First-principles data

r2SCAN+U predicts that MnGa2O4 [I-4] has an average phonon frequency of the Mn atoms of 191 cm⁻¹, an average phonon frequency of the Ga atoms of 249 cm⁻¹ and an average phonon frequency of the O atoms of 466 cm⁻¹.

r²SCAN gives SrSn [Cmcm] a resistivity ρ<sub>a</sub> at room temperature of 41 μΩ-cm, an electrical resistivity along the b axis at room temperature of 100 μΩ-cm and a ρ<sub>c</sub>(300 K) of 32 μΩ-cm.

r2SCAN+rVV10 gives SrAl<sub>2</sub>Se<sub>2</sub>S<sub>2</sub> [Cccm] a frequency of the highest phonon mode of 498 cm⁻¹, a phonon band center of 219 cm⁻¹, a Debye temperature from the mean lattice vibrational frequency of 420 K, a max. phononic bandgap width of 45 cm⁻¹, a zero-point energy of 40.7 meV/atom and a mass-specific isochoric heat capacity at 298 K of 0.427 J/g·K.

HSE06+SOC gives Re4Si7 [Cm] a Seebeck coefficient along the most conductive principal axis at room temperature without doping of 322 uV/K, a Seebeck coefficient along the most conductive principal axis at 600 K without doping of 160 uV/K, a Seebeck coefficient along the most conductive principal axis at 900 K without doping of 110 uV/K, a Seebeck coefficient S of the undoped material at room temperature along the axis of second-highest conductivity of 341 uV/K, a Seebeck coefficient S of the undoped material at 600 K along the axis of second-highest conductivity of 226 uV/K and a Seebeck coefficient S of the undoped material at 900 K along the axis of second-highest conductivity of 186 uV/K.

r2SCAN+rVV10 predicts that Sr3ScP3 [Pnma] (at 300 K) has a median phonon group velocity (heat-carrying modes, minimum-κ direction) of 1.5 km/s and a median relaxation time τ of the heat carriers in the most thermally resistive direction of 12 ps.

r2SCAN+rVV10 predicts that Mg<sub>2</sub>MnSe<sub>3</sub> [Imm2] has an energy above the hull (EAH) of 32 meV/atom, an atomization energy per atom of 3.79 eV atom⁻¹ and a D<sub>calc</sub> of 3.68 g/cc.

r²SCAN gives V<sub>4</sub>MoS<sub>8</sub> [P6<sub>3</sub>/mmc] an average second-order on-site IFC of V atoms of 263 N/m, an average second-order on-site IFC of Mo atoms of 191 N/m and an average second-order on-site IFC of S atoms of 180 N/m.

r2SCAN+SOC gives hole-type charge carriers in Li<sub>2</sub>AuIn [F-43m] (remark: The undoped crystal's own electrons and holes change the coefficient by 10 μV/K or more up to 10²⁰ per cm³ at 300 K, up to 10²¹ at 600 K and up to 10²¹ at 900 K, and the second set's often at heavier doping and lower temperature too. Those values, of which some even have their sign reversed, hang on the overlap, and on giving electrons and holes the same relaxation time. r2SCAN can close a real gap. HSE06 gives these bands no gap) a Seebeck coefficient at 600 K and a carrier concentration of 1e+18 cm⁻³ of -1 uV/K, a Seebeck coefficient at 600 K and a carrier concentration of 1e+19 cm⁻³ of -1 uV/K, a Seebeck coefficient at 600 K and a carrier concentration of 1e+20 cm⁻³ of -1 uV/K and a Seebeck coefficient at 600 K and a carrier concentration of 1e+21 cm⁻³ of -1 uV/K.

r2SCAN+rVV10 gives AgAlGeSe<sub>4</sub> [I-4] (temp. 300 K) a lattice component of thermal conductivity (κ<sub>l</sub>) of 2.2 W/(m·K), a monoisotopic lattice thermal conductivity of 2.2 W/(m·K), a lattice contribution to the thermal conductivity with 100 nm grains of 1.3 W/(m·K), a lattice thermal diffusivity of 1.4 mm²/s, a volumetric heat capacity at constant volume of 1.55 MJ/(m³ K) and a heat-capacity-weighted anharmonic linewidth-to-frequency ratio in percent of 1.9.

r2SCAN+SOC gives hole-type charge carriers in lithium hexafluorostannate [P4<sub>2</sub>/mnm] a Seebeck coefficient at 600 K and a carrier concentration of 1e+18 cm⁻³ of 747 uV/K, a Seebeck coefficient at 600 K and a carrier concentration of 1e+19 cm⁻³ of 549 uV/K, a Seebeck coefficient at 600 K and a carrier concentration of 1e+20 cm⁻³ of 353 uV/K and a Seebeck coefficient at 600 K and a carrier concentration of 1e+21 cm⁻³ of 171 uV/K.

r²SCAN predicts that Ni<sub>3</sub>Ge<sub>2</sub> [Pmma] has a plasma frequency of 4.2 eV, an rms electron speed at E<sub>F</sub> of 0.41 ×10⁶ m/s, a ħω_ln of 13 meV, a ħω̄_2 of 18 meV, an electron-phonon coupling constant λ times mean square phonon energy of 99 meV² and an energy below which phonons contribute 50% of the EPC constant λ of 14 meV.

r²SCAN gives BiCuMo2O8 [P1] (remark: signs depend on the cell's orientation) a d11 coefficient of 0.7 pC/N, a d12 coefficient of 3.5 pC/N, a d13 coefficient of -8.2 pC/N, a d14 coefficient of -1.3 pC/N, a d15 coefficient of -13.0 pC/N and a d16 coefficient of -3.6 pC/N.

r2SCAN+rVV10 gives LaAlTe<sub>2</sub> [Pm] (temp. 300 K) a lattice component of thermal conductivity (κ<sub>l</sub>) of 4.9 W/(m·K), a monoisotopic lattice thermal conductivity of 5.1 W/(m·K), a lattice contribution to the thermal conductivity with 100 nm grains of 3.5 W/(m·K), a lattice thermal diffusivity of 3.6 mm²/s, a volumetric heat capacity at constant volume of 1.36 MJ/(m³ K) and a heat-capacity-weighted anharmonic linewidth-to-frequency ratio in percent of 1.2.

r²SCAN gives Na<sub>2</sub>Sn(C<sub>2</sub>O<sub>4</sub>)<sub>2</sub> [C2/c] an ε<sub>s</sub> of 8.1.

r2SCAN+rVV10 predicts that BaIn(BF<sub>4</sub>)F<sub>2</sub> [P1] (remark: without LO-TO splitting) has a highest phonon wavenumber at q = 0 (without LO–TO splitting) of 1106 cm⁻¹.

r2SCAN+SOC gives electrons in Sr2LaBiO6 [P21/c] a Seebeck coefficient at 600 K and a carrier concentration of 1e+18 cm⁻³ of -571 uV/K, a Seebeck coefficient at 600 K and a carrier concentration of 1e+19 cm⁻³ of -376 uV/K, a Seebeck coefficient at 600 K and a carrier concentration of 1e+20 cm⁻³ of -206 uV/K and a Seebeck coefficient at 600 K and a carrier concentration of 1e+21 cm⁻³ of -88 uV/K.